Calculated properties

1. SiCl₃OCH₃ on Si-terminated ZrSi₂(021) (cell axes c < a < b): rev-vdW-DF2 (remark: an adsorbed state has a lower form, perhaps behind a barrier) intra-adsorbate C–H bond length 1.10 angstrom, intra-adsorbate C–O bond length 1.44 angstrom, intra-adsorbate O–Si bond length 1.62 angstrom, largest Si-Cl bond length inside the adsorbate 2.05 angstrom